According to ωB97M-V//ωB97X-D3(BJ), the gas-phase dissociation ZrCp(OH)3⁻ → Zr(OH)3 + Cp⁻ (remark: not checked against measurements; the ion is at best metastable) has a dissociation energy D_0 of 1.69 eV.
According to ωB97M-V//ωB97X-D3(BJ), gas-phase fragmentation of the BrF3⁻ anion to BrF2⁻ and atomic fluorine (remark: not checked against measurements) has a dissociation energy D_0 of 1.13 eV.
At the ωB97M-V//ωB97X-D3(BJ) level, the gas-phase dissociation SiCl3(OiPr)⁻ → SiCl3⁻ + OiPr (remark: not checked against measurements) shows a dissociation energy D_0 of 2.44 eV.
At the ωB97M-V//ωB97X-D3(BJ) level, the reaction GeF2(NH2)2⁺(g) → GeF(NH2)2⁺(g) + F(g) (remark: not checked against measurements) shows a dissociation energy D_0 of 2.70 eV.
According to ωB97M-V//ωB97X-D3(BJ), the NBr + H⁺ dissociation channel of isolated NHBr⁺ (remark: not checked against measurements; a ground state's spin is unsure) has a dissociation energy D_0 of 6.73 eV.
According to ωB97M-V//ωB97X-D3(BJ), the gas-phase dissociation BMe2(NHtBu)⁺ → BMe(NHtBu)⁺ + CH3 (remark: not checked against measurements) has a dissociation energy D_0 of 1.19 eV.
According to ωB97M-V//ωB97X-D3(BJ), the gas-phase dissociation In(NHMe)⁺ → In⁺ + NHMe (remark: not checked against measurements) has a dissociation energy D_0 of 1.18 eV.
At the ωB97M-V//ωB97X-D3(BJ) level, the gas-phase dissociation OsMe3⁻ → OsMe2⁻ + CH3 (remark: not checked against measurements) shows a dissociation energy D_0 of 2.17 eV.
At the ωB97M-V//ωB97X-D3(BJ) level, the gas-phase dissociation InH(NH3)⁻ (in loosely held pieces) → In(NH3)⁻ (as loosely held pieces) + H (remark: not checked against measurements) shows a dissociation energy D_0 of 2.53 eV.
According to ωB97M-V//ωB97X-D3(BJ), the gas-phase dissociation InCl(NEtMe)⁻ → In(NEtMe) + Cl⁻ (remark: not checked against measurements) has a dissociation energy D_0 of 1.38 eV.
According to ωB97M-V//ωB97X-D3(BJ), the gas-phase dissociation SiCl2(OSiMe3)⁺ → SiCl(OSiMe3)⁺ + Cl (remark: not checked against measurements) has a dissociation energy D_0 of 4.56 eV.
According to ωB97M-V//ωB97X-D3(BJ), the gas-phase dissociation SnMe2(vinyl)⁺ → SnMe(vinyl)⁺ + CH3 (remark: not checked against measurements) has a dissociation energy D_0 of 3.03 eV.
At the ωB97M-V//ωB97X-D3(BJ) level, the gas-phase dissociation CHF2CF2⁺ → CHF2CF⁺ + F (parent molecule: 1,1,2,2-tetrafluoroethyl radical) (remark: not checked against measurements) shows a dissociation energy D_0 of 5.94 eV.
According to ωB97M-V//ωB97X-D3(BJ), the gas-phase dissociation HfCp2(OMe)⁺ → HfCp(OMe)⁺ + Cp (remark: not checked against measurements) has a dissociation energy D_0 of 4.90 eV.
According to ωB97M-V//ωB97X-D3(BJ), the gas-phase dissociation Zr(OMe)4(OH2)⁺ → Zr(OMe)3(OH2) + OCH3⁺ (rearranged) (remark: not checked against measurements) has a dissociation energy D_0 of 3.71 eV.
According to ωB97M-V//ωB97X-D3(BJ), the gas-phase dissociation Hdmap⁺ → dmap⁺ (rearranged) + H (parent molecule: 1-dimethylamino-2-propanol, dmap: 1-dimethylamino-2-propoxyl radical) (remark: not checked against measurements) has a dissociation energy D_0 of 1.67 eV.